Computed values

Calculations on Fe4CoAs4H in I4/m with r²SCAN yield a net magnetization of 0.00 Bohr magnetons per atom. Calculations on MgZn2AlN3 in R3m with r²SCAN yield a cell volume per atom of 11.4 Å³/atom. Calculations on the (11-21) surface of SrPtSb in P-6m2 with r²SCAN yield a surface formation energy of 0.84 J/m^2. With r2SCAN+rVV10, we obtain for Pd2Te3S in P-3m1, trigonal (species: S, start: crystal) a maximum weight loss as S of 5.1 %. Calculations on the (0001) surface of Hf2CuB3 in P-3m1 (slab: large) with the study of adsorption in BEEF-vdW (on RPBE's structures) yield a Bayesian error estimate σ for the adsorption energy of oxygen (BEEF-vdW) of 0.33 eV. Calculations on Zr2Cu2GeSi in I4mm with r²SCAN yield a heat of formation of -0.67 eV atom⁻¹. Calculations on Gd2MgHfO6 in P21/c with r2SCANh yield a cell volume per atom of 12.3 Å³/atom. With r²SCAN, we obtain for the Co5Tl2O10 (001) surface in P-1, triclinic an ionization energy of 4.75 eV. With HSE06, we obtain for GaZnMg2AgTe5 in C2221, orthorhombic a calculated direct band gap of 2.14 eV and a calculated fundamental gap including spin–orbit effects of 1.89 eV. With r²SCAN, we obtain for VNb2Te4 in C2/m, monoclinic a net magnetization of 0.00 Bohr magnetons per atom. With r²SCAN, we obtain for BiVO5 in C2/c a calculated direct band gap of 1.31 eV. With r²SCAN, we obtain for τ-boride Al2Co21B6 a cell volume per atom of 9.7 Å³/atom. Calculations on Ga2Zn2S5 in C2, monoclinic with r2SCAN+rVV10 yield a shear elastic modulus of 31 GPa and a Young's modulus of 78 GPa. With r²SCAN, we obtain for B14O in R3m, rhombohedral a shear elastic modulus of 130 GPa and a Young's modulus of 315 GPa. Calculations on Co2VGa in Fm-3m with r²SCAN yield a transport spin polarisation Pt (negative for minority spin) of 100 %, a minimum plasma frequency over all directions of 2.81 eV, a plasma frequency maximized over polarization directions of 2.81 eV, a resistivity–mean free path product of 22.6 10⁻¹⁶ Ω m², a resistivity–mean free path product along the most favorable axis of 22.6 10⁻¹⁶ Ω m² and a worst-axis ρλ product of 22.6 10⁻¹⁶ Ω m². Calculations on PdNiGe in P63/mmc, hexagonal with PBEsol yield a cell volume per atom of 13.0 Å³/atom. With r2SCANh, we obtain for Hf11ScN16 in P2, monoclinic a calculated band gap of 2.12 eV. With r²SCAN, we obtain for Cu4Rh11Nb3 in Cmmm, orthorhombic a heat of formation of -0.37 eV atom⁻¹. With r2SCAN+rVV10, we obtain for GaInTe2 in C2/c, monoclinic a shear elastic modulus of 14 GPa and a Young's modulus of 35 GPa. Calculations on FeMn2NiMg4O8 in I4/mmm, tetragonal with r2SCAN+U yield a net magnetization of 0.12 Bohr magnetons per atom. Calculations on Au2Ta6C3 in R-3m, rhombohedral (compare: mixture) with RPBE against the same mixture relaxed again yield a RPBE reaction energy for formation from the competing phases of 16 meV per atom. With r²SCAN, we obtain for W4Nb4Ta14CsAs4 in P4/mmm, tetragonal a cell volume per atom of 19.9 Å³/atom. With r²SCAN, we obtain for Co14Fe6CsAs6 in P-3m1, trigonal a net magnetization of 1.48 Bohr magnetons per atom. Calculations on Sc4TaC4 in C2/m with r²SCAN yield a shear elastic modulus of 113 GPa and a Young's modulus of 273 GPa. Calculations on Al2Y2SrO7 in I4/mmm, tetragonal with HSE06 yield a calculated direct band gap of 5.88 eV. Calculations on ZrZnCaF8 in I-4, tetragonal with HSE06 yield a net magnetization of 0.00 Bohr magnetons per atom. Calculations on AlPt2Na in P4/mmm, tetragonal with r2SCAN+rVV10 yield a heat of formation of -0.73 eV atom⁻¹. Calculations on Mg2FeCo5As2 in P4/mbm with r²SCAN yield a highest magnetic moment on any atom of 3.02 μ_B, a μ0M of 0.67 T, a magnitude of the spin polarization at the Fermi level of 11 % and a lowest energy among non-FM spin configurations, referenced to FM of 35 meV per magnetic atom. With r2SCAN+rVV10, we obtain for Sn3Hg4PbLi8Te16 in P-4m2, tetragonal a bulk modulus K of 29 GPa. Calculations on the Th4Ge3 (100) surface in I-43d, cubic with r²SCAN yield a surface formation energy of 1.29 J/m^2. Calculations on Tc3Ge in P63/mmc with r²SCAN yield a cell volume per atom of 14.2 Å³/atom. With r2SCAN+rVV10, we obtain for Ga2Co in Fddd, orthorhombic a shear elastic modulus of 52 GPa and a Young's modulus of 139 GPa.